Calculated properties

compound & system & method & IAO-derived charge of the silicon center [e] & IAO atomic charge on the departing Si atom [e] \\
\hline
third transition state in the aqueous cleavage of the Si-Si bond of SiF3-SiH3 (a cluster model of silicon) by OH⁻ with N(CH3)4⁺ & 3 further explicit waters, etchant at 1 mol/L, its parts already together, associative path; at this point: 2 H transfers & ωB97M-V/SMD//B3LYP-D4 & 2.10 & -0.09 \\
Int2 of Si-Si bond breaking in Si(OH)3-SiH2SiH3 by OH⁻ in aqueous solution (cluster model of silicon) & 3 further explicit waters, etchant at 1 mol/L, associative path; at this point: with the bond broken and a new group on the center & ωB97M-V/SMD//B3LYP-D4 & 1.93 & -0.34 \\